According to GGA-PBEsol, SnGe4SSe4 (space group C2/m) (+1.5% biaxial strain in the (001) plane) has a strain-induced change in total energy of 3.862 meV atom⁻¹ and an average of the two in-plane principal stresses (tension taken as positive) of 1.926 GPa. According to GGA-PBEsol, Sn$_{2}$Cu$_{5}$Ag (space group No. 25) (ε$_{biax}$ = +1.6% in the (001) plane, all other strains zero) (remark: doubtful: the k-mesh, or the interpolation on it, may be too coarse) has a strain-induced change in total energy of 5.582 meV atom⁻¹. At the GGA-PBEsol level, NbHf$_{2}$TiC$_{4}$ (space group No. 12) (-1.6% biaxial strain parallel to (100)) shows a calculated E$_{gap}$ of 0.00 eV. At the PET-OMat-S (machine-learned potential) level, ZrSbH$_{3}$ (space group No. 63) shows a lowest zone-center optical phonon frequency (negative if imaginary) of -39.58 cm^-1. At the GGA-PBEsol level, ordered Cd$_{0.25}$Zn$_{0.75}$S (space group No. 156) (-1% biaxial strain parallel to (0001)) shows a lattice parameter a of 3.816 Å, a c of 12.82 Å, a theoretical density of 4.485 g/cc, a mean nearest-neighbour distance of 2.333 Å, a shortest bond length from Cd to its first coordination sphere of 2.460 Å and a longest center-to-vertex distance in the Cd coordination polyhedron of 2.495 Å. According to PBE+D3(BJ), 1T-HfS2 (space group P-3m1) has a cell volume per atom of 21.5 Å³ per atom. At the TPSS level, Ir2AlSi2 (space group P-3m1) (remark: doubtful: it includes the strain energy of another functional's geometry) shows an E$_{f}$ of -0.58 eV per atom. At the LAK level, ordered Ta$_{0.5}$Nb$_{0.5}$P (space group No. 7) (Pc ordering, 38% unlike pairs) (remark: doubtful: it includes the strain energy of another functional's geometry) shows an energy relative to the C2 ordering of 0.062 meV atom⁻¹. According to r²SCAN, Sb$_{2}$Fe$_{2}$Al$_{2}$O$_{9}$ (space group No. 55) has a highest spin moment of any atom of 4.140 μB. At the MACE-MPA-0 (machine-learned potential) level, Cu$_{2}$AgSb (space group No. 156) (uniaxial strain ∥ [11$\bar{2}$0]: +1.5%) shows a cell volume per atom of 17.6 Å³ per atom. At the SevenNet-0+D3(BJ) (machine-learned potential) level, Al2AsSb (space group P-4m2) shows a VRH shear modulus G of 22.07 GPa, an aggregate Young's modulus Y (VRH) of 59.23 GPa, an elastic stiffness c11 of 94.34 GPa, an elastic stiffness c12 of 37.33 GPa, an elastic stiffness c13 of 52.80 GPa and an elastic stiffness c33 of 88.67 GPa. At the GGA-PBE level, ordered InGa$_{0.5}$Al$_{0.5}$O$_{3}$ (space group No. 146) shows a calculated E$_{gap}$ of 1.92 eV. According to optB88-vdW, Rh (space group Fm-3m) has a K$_{0}$ of 260 GPa. Measurements on it find a bulk modulus of 282 GPa (fcc). According to PET-OMat-S+D3(BJ) (machine-learned potential), WZrLi$_{2}$O$_{6}$ (space group No. 146) has a lowest zone-center optical phonon frequency (negative if imaginary) of 154.1 cm^-1. At the SevenNet-0 (machine-learned potential) level, NiCoRu (space group No. 8) (+1.2% biaxial strain parallel to (100)) shows a cell volume per atom of 12.0 Å³ per atom. At the PBE0@PBE level, a two-dimensional crystal of AuHO$_{2}$ (uniaxially strained by +1.5% along a shortest lattice vector) shows a calculated E$_{g}$ (direct) of 4.070 eV.